Computed values

hafnia (Pbca), biaxially strained by +2.4% in the (001) plane, cell otherwise fixed | DFT-PBE | avg. in-plane stress (+ = tension): 11.18 GPa
Mg3Ag13 (P4mm), under biaxial strain of -2% in the (001) plane | DFT-PBEsol | avg. in-plane stress (+ = tension): -2.313 GPa
ScInN2 (C2/m), biaxially strained by +1.6% in the (001) plane, cell otherwise fixed | DFT-PBE | avg. in-plane stress (+ = tension): 6.280 GPa
HgZnS2 (P3m1), biaxially strained by +1.6% in the (0001) plane, cell otherwise fixed | DFT (LDA) | avg. in-plane stress (+ = tension): 2.327 GPa
InGa4As2Sb3 (I-4m2), under biaxial strain of +1.6% in the (001) plane | DFT-PBEsol | avg. in-plane stress (+ = tension): 1.238 GPa
HfZrTiSiO8 (I-4m2), +1.6% biaxial strain in the (001) plane, other dimensions held | DFT-PBE | avg. in-plane stress (+ = tension): 6.277 GPa
LaYTe6 (Amm2), biaxially strained by +2.4% in the (001) plane, cell otherwise fixed | PBE+D3(BJ) | avg. in-plane stress (+ = tension): 3.294 GPa
Au5Sb (R32), under biaxial strain of +0.8% in the (0001) plane | DFT-PBEsol | avg. in-plane stress (+ = tension): 0.727 GPa
yttrium tantalate (P21), biaxially strained by +2.4% in the (001) plane, cell otherwise fixed | DFT-PBE | avg. in-plane stress (+ = tension): 8.672 GPa
Mg3ZnO4 (R-3m), under biaxial strain of -2.25% in the (10-10) plane | DFT-PBEsol (remark: doubtful) | avg. in-plane stress (+ = tension): -8.724 GPa
GeSi2N4 (P21/m), -3% biaxial strain in the (001) plane | DFT-PBEsol | avg. in-plane stress (+ = tension): -13.57 GPa
AgZn3 (P-6m2), under biaxial strain of +2.4% in the (0001) plane | optB88-vdW | avg. in-plane stress (+ = tension): 2.162 GPa
Cd6S5Se (Cm), biaxially strained by +3% in the (001) plane, cell otherwise fixed | DFT-PBEsol | avg. in-plane stress (+ = tension): 3.433 GPa
YInN2 (P21/m), under biaxial strain of +3% in the (010) plane | DFT-r2SCAN | avg. in-plane stress (+ = tension): 8.172 GPa
Rh2O3(III)-type indium(III) oxide, under biaxial strain of +3% in the (001) plane | DFT-PBE | avg. in-plane stress (+ = tension): 5.915 GPa
Bi2Se (P-3m1), under biaxial strain of +2% in the (10-10) plane | DFT-PBE | avg. in-plane stress (+ = tension): 0.982 GPa